DFT results

Cd₅Te₄Se (space group P3m1) by DD-RSH-CAM with spin-orbit coupling => calculated DD-RSH-CAM minimum direct gap minus fundamental gap 0.00 eV
Ta₅W₄ (space group I4/mmm), (110) slab by r²SCAN => WF 4.85 eV
AgAsTeO6 (space group P-31c) by the study of doping limits (r²SCAN, against HSE06's band edges) => E_F − E_V at the p-type doping limit 0.57 eV
TiIrGe (space group Pnma), (100) slab by r²SCAN (remark: on (100), with the saddle 0.60 eV below the gas) => dissociative adsorption barrier of gas-phase H₂O (r2SCAN) 0.00 eV
Rh₄Zn₃Sb (space group I4/mmm) by r²SCAN => calculated E_gap 0.00 eV
Li3ScO3 (space group R-3) by r²SCAN+rVV10 => mean atomic volume 9.5 Å^3/atom
La₇LuNb₂₄O₇₂ (space group P1), NSP calculation by r²SCAN => ρ 5.18 g cm⁻³, E_coh 6.87 eV/atom
Sr2ZnSi (space group P21/m) by r²SCAN => average formation energy E_f for a vacancy set 1.45 eV